Simulation summary

gaseous NbO2Br, name: bromodioxoniobium | ωB97M-V without VV10//ωB97X-D3(BJ) (remark: not checked against measurements) | average static electronic dipole polarizability: 9.32 Å³
N5 Ta4 (I4/m), interstitial silicon diffusion | PBEsol on r²SCAN geometries (remark: not checked against measurements) | activation energy for migration in three dimensions: 4.85 eV | dissolution energy of Si at the rate-limiting saddle point (reference: bulk silicon): 6.93 eV
elemental silicon, ruthenium interstitial, charge 0, spin 1, about Td symmetry, nucleus: Si with 4 Si at 2.35 to 2.36 Å, 5.93 Å from the atom with the most spin, mean of 12 alike | PBEsol on HSE06 geometries (remark: the isotropic part lacks core polarization) | ²⁹Si Fermi contact term: -3.28 MHz | anisotropic ²⁹Si hyperfine constant b (A∥ = a + 2b): -0.38 MHz
e + Rh(NO) → Rh+ + NO- + e (ion-pair production, gas phase) | r²SCAN-D4//ωB97X-D3(BJ) (remark: not checked against measurements; an atom's spin-orbit lowering may be too small) | thermodynamic energy threshold E_thr at 0 K: 10.36 eV
pair of neutral K and In atoms in vacuum, lowest-energy electronic solution found, vs. two non-interacting atoms | scalar-relativistic r²SCAN (remark: not checked against measurements) | pair interaction energy at an interatomic distance of 0.6 Å: 974.1 eV | pair interaction energy at an interatomic distance of 0.7 Å: 571.3 eV | pair interaction energy at an interatomic distance of 0.8 Å: 346.5 eV | pair interaction energy at an interatomic distance of 0.9 Å: 221.0 eV | pair interaction energy at an interatomic distance of 1 Å: 146.8 eV | pair interaction energy at an interatomic distance of 1.1 Å: 100.1 eV
the second transition state in the aqueous cleavage of the Ge-O bond of GeF3-OGe(OH)3 (a cluster model of GeO2) by HF, 3 further explicit waters, etchant at 1 mol/L, associative path; at this point: Ge-O forms | B3LYP-D4/C-PCM | germanium–oxygen separation along the bond to the leaving group: 1.788 Å | imaginary frequency (absolute value): 67 cm-1 | interatomic distance r(Ge-O) for the developing bond: 2.917 Å | angle between the incoming and leaving groups at the reaction center: 74 deg
clean Mo(110), N atom (in C2H6N; bonded to 2 C, and to 2 Mo of the surface; one of 2 alike) of reacted Sn(NMe2)4 (split into C4H12N2Sn (on Mo) and 2 × C2H6N (on Mo)), coverage 0.89 × 10¹⁴ cm⁻² | RPBE ΔSCF on r²SCAN+rVV10 geometries (remark: not checked against measurements; other products may be lower) | N 1s core-level shift (CLS) from N bonded to 2 C and one Sn in the isolated Sn(NMe2)4 molecule, aligned to the vacuum level by adding the adsorbate-free slab's work function: -0.42 eV
monoclinic HfO2 (P21/c), Ta on Hf's site, charge -1, spin 1, about C1 symmetry, nucleus: O with 3 Hf at 2.12 to 2.21 Å and 1 Ta at 2.24 Å, 2.24 Å from the atom with the most spin | r²SCAN on HSE06 geometries (remark: in a test radical the isotropic part was over 25% off the all-electron value) | ¹⁷O isotropic hyperfine coupling constant: -0.90 MHz | ¹⁷O anisotropic hfi parameter (A∥ − a)/2: 0.99 MHz
monoclinic (P21/c) phase of HfO2 doped with Zr at 75% of cation sites in a planar arrangement filling adjacent cation layers in sequence, perpendicular to the polar phase's c axis, variable-cell relaxation to zero stress, Zr24Hf8O64 supercell | r²SCAN+rVV10 (remark: not checked against measurements) | Hill-averaged bulk modulus: 175 GPa | Hill shear modulus, G_H: 96 GPa
A15 Zr3Hg, at the r2SCAN equilibrium geometry | LAK | average Fermi velocity: 3.97 ×10⁵ m/s
c-diindium trioxide, iron-on-indium substitution, S6 In site, q = 0, 5 unpaired spins, 1×10²⁰ defects/cm³ | r²SCAN + T-matrix and Boltzmann transport (remark: this method missed its lab check; leaves out scattering by the defect's spin or reorientation) | lattice thermal conductivity (LTC) at T = 200 K: 22.2 W/mK | lattice thermal conductivity (LTC) at T = 400 K: 9.45 W/mK | lattice thermal conductivity (LTC) at T = 600 K: 6.26 W/mK
HfF4 (100) surface, reaction Hf(TMEDA)* + 4 F* → Hf vacancy + HfF4(TMEDA)(g) (TMEDA = tetramethylethylenediamine) at a top Hf atom (originally bonded to 6 F), 1.52 nm^2 surface supercell | ωB97M-V//r²SCAN+rVV10 (remark: not checked against measurements) | energy required for desorption of the etch product: 3.72 eV
bilayer of H-WSTe (Te-W-S from the bottom) on MoSe2 sliding from AbA BcB to AbA CaC stacking, site letters run upward, cations lowercase and anions uppercase, layers constrained to equal in-plane lattice constants | LDA (remark: not checked against measurements) | maximum interlayer shear stress τ_max (from AbA CaC stacking): 692 MPa
CoSi (P213), free-standing 0.81 nm diameter [110] nanowire, 30 atoms per repeat, as Co15Si15 | RPBE on rescaled r²SCAN geometries (remark: not checked against measurements) | energy ΔE above the bulk crystalline phase (T = 0 K): 0.711 eV per atom | excess energy normalized by the nominal surface area at 0 K: 2.11 J/m^2
gas-phase dissociative ionization e⁻ + Mg(NEt2)(OH) → Mg(NEt2) + OH⁺ + 2 e⁻ | r²SCAN-D4//ωB97X-D3(BJ) (remark: not checked against measurements) | thermodynamic energy threshold E_thr at 0 K: 17.52 eV
the gas-phase dissociation AlOCl → AlO + Cl | CCSD(T)//ωB97X-D3(BJ) (remark: not checked against measurements) | energy required to break the bond at T = 0 K: 4.39 eV
perovskite SrTiO3 with 4 Sr replaced by Ba in a supercell of 8 formula units, one quasi-random cell, (001) film clamped to the lattice of SrVO3, space group P42mc, pseudocubic axes a ≤ b | PBEsol (remark: not checked against measurements; for one orientation of the dopants; the cell is polar, so this may be a frozen ferroelectric's response; omits the quantum motion that keeps real SrTiO3 non-polar; includes local shifts around the defects) | point-charge polarization with formal ionic charges: 41.5 μC cm⁻²
pseudomorphic Al/WC(0001) with a clean, W-terminated substrate | RPBE (remark: the same calculation in r2SCAN+rVV10 missed its lab check on wetting) | incremental formation energy per atom of layer 1 vs. unstrained bulk metal (negative values indicate wetting): -0.68 eV | layer 2 addition energy per atom, relative to the equilibrium bulk metal: -0.28 eV | layer 3 addition energy per atom, relative to the equilibrium bulk metal: -0.02 eV | excess surface energy of the monolayer-covered substrate over the bare substrate, bulk-metal reference: -1.48 J/m^2 | binding energy per atom of the first monolayer relative to free atoms (positive = bound): 3.83 eV
α-niobium(IV) oxide (I41/a), hydrogen-on-oxygen substitution, 16f position, CN = 3 (Nb), average neighbour distance 2.04 Å | r2SCAN | QTAIM charge of the H atom with the defect in the +1 charge state: -0.58 e
a free-standing (100) film of 6 cation layers cut from polar orthorhombic (Pca21) ZrO2, polar axis c, 1×2 cell, bare, doped with 1 Sr for Zr and 1 O vacancy per 51 Å² cell, dopants in the second cation layer | PBEsol on r²SCAN+rVV10 geometries (remark: not checked against measurements; includes a move of the O vacancy to the surface) | dopant solution energy (rocksalt SrO consumed, monoclinic ZrO2 formed): 0.348 eV per Sr | vacuum-level offset of the doped film minus that of the undoped film (dopant-side face relative to the opposite face): -0.21 eV
clean W(110), reaction [C6H17NSi2]H* + Hf(NMe2)4 → [C6H17NSi2]Hf(NMe2)3* + HNMe2 (Hf(NMe2)4 = tetrakis(dimethylamido)hafnium) at a full inhibitor layer of hexamethyldisilazane (bound by SiMe3(NHSiMe3) → Si2C6H18N* + ½ H2; 2.0 per nm²), 1.48 nm² surface unit cell, gas-phase pressure of 10 Pa | transition-state theory on optB88-vdW//r²SCAN+rVV10 (remark: not checked against measurements; with estimated vibrations) | log₁₀ of the net reaction rate per surface site (s⁻¹) at 150 °C, side reactions ignored: -5.0 | log₁₀ of the net reaction rate per surface site (s⁻¹) at 250 °C, side reactions ignored: -5.4 | log₁₀ of the net reaction rate per surface site (s⁻¹) at 350 °C, side reactions ignored: -5.6
H2O2 + GeF2(GeH3)2 reaction yielding H2O + GeF2(GeH3)(OGeH3) in water, undissociated solutes at 1 mol L⁻¹ in pure water, no explicit solvent molecules | ωB97M-V/C-PCM//B3LYP-D4 (remark: checked against only a few measurements) | ΔG at 25 °C: -371.4 kJ mol⁻¹
a-SiO2 on (-201)-oriented β-Ga2O3, O atom (bonded to 1 Si at 1.66 Å and 2 Ga at 1.97 to 2.29 Å; 1.1 Å into the β-Ga2O3 from the interface) in a stack | PBEsol ΔSCF on HSE06 geometries (remark: atoms' shifts narrowly missed their lab check; one small model of the interface) | O 1s core-level shift (CLS) referenced to the mean binding energy within the β-phase Ga2O3: 0.06 eV | initial-state part of the O 1s shift (relative to the mean line inside the β-Ga2O3): -0.27 eV | final-state (screening) part of the O 1s shift (relative to the mean line inside the β-Ga2O3): 0.33 eV
IrCp(CO)2 adsorbed on Si-terminated IrSi(011) (axes b < a < c) | rev-vdW-DF2 | shortest Ir-Si distance (adsorbate Ir, surface Si): 2.35 Å | nearest-neighbour distance from adsorbate Ir to surface Ir: 2.88 Å | shortest C-Si distance (adsorbate C, surface Si): 1.90 Å | shortest C-Ir distance (adsorbate C, surface Ir): 2.02 Å | maximum Ir-C bond length within the adsorbate: 2.16 Å | maximum C–C bond distance in the adsorbate: 1.52 Å
Ca-doped tetragonal (P42/nmc) HfO2 with Ca on 3.12% of cation sites and compensating vacancies on 1.56% of O sites, Hf31CaO63 SQS supercell, one configuration, matched to the polar phase's (001) plane at -3% biaxial strain, own lowest-energy orientation | r²SCAN+rVV10 | mean BEC of Ca: 2.55 e | mean BEC of Hf: 5.25 e | mean BEC of O: -2.62 e
cobalt metal (P63/mmc), isolated [0001] nanowire with a diameter of 0.58 nm, made, alternative magnetic configuration, 10 atoms per period, site moments of up to 2.08 μ_B totaling 20.2 μ_B | r²SCAN on rescaled PBEsol geometries (remark: a lower magnetic state may have been missed) | relative energy per cell of 10 atoms (reference spin state: largest moment 2.07 μB, sum of moments 20.28 μB): 0.020 eV
ring-closed C(CHCH3)CCCHCH adsorbed on the silicon-terminated (111) face of NiSi2 | rev-vdW-DF2 (remark: this method missed its lab check) | ΔE_form (ref. CH4(g) and H2(g)): 7.56 eV
fluorine-terminated m-ZrO2(-111) with a F surface density of 18.0 nm⁻², reaction Zr(HCOO)2* + 2 F* → Zr vacancy + ZrF2(HCOO)2(g) at a top Zr atom (originally bonded to already come out onto the surface, 6.4 Å from its site, and has 6 F), restructured surface, 1.33 nm² supercell | ωB97M-V//r²SCAN+rVV10 (remark: not checked against measurements; includes a rearrangement of the surface; the surface has many rebuilt forms, and lower ones may exist; the surface is metastable, as it has a lower form) | energy required for desorption of the etch product: 3.80 eV
H at an O vacancy site in amorphous In Ga oxide with In and Ga in the atomic ratio 3:1, q = 0, H–Ga = 1.54 Å, nearest O at 2.26 Å from H | r2SCAN (remark: a learned potential made the glass) | net Bader charge of H: -0.39 e
gaseous FeBr2, name: iron dibromide | ωB97M-V//ωB97X-D3(BJ) | cation relaxation energy (E_relaxed − E_neutral geometry): -0.17 eV | ΔE for anion relaxation from the neutral equilibrium structure: -0.02 eV
C interstitial at the Σ3 (111)[1-10] symmetric tilt grain boundary of CsCl-type NiAl, segregant areal density 1.76 nm^-2 | PBEsol + Landauer transport (remark: the same calculation in r2SCAN missed its lab check on pure metals' clean boundaries; may not be converged) | excess specific resistance relative to the clean boundary: 0.235 fΩ m² | AR: 0.914 fΩ m² | mean reflection coefficient for electrons: 49.8 % | Landauer conductance per unit cross-sectional area: 0.5444 ×10¹⁵ S/m²
amorphous In-Ga oxide (In:Ga = 1:1), In atom (bonded to 7 O; to 6 O without the defect; 3.56 Å from the defect) at an O vacancy holding one H (charge -1; as H on metal; the missing O was bonded to 3 In and 1 Ga; nearest metals Ga at 1.7 Å, In at 1.8 Å, In at 2.5 Å, Ga at 3.6 Å and Ga at 3.7 Å) | LAK on r²SCAN geometries (remark: such values missed their lab check, which had only other elements; a learned potential made the glass; metals trap two of the electrons, and in HSE06 such forms are almost never as stable as charge +1) | QCC C_Q for In-115: 219 MHz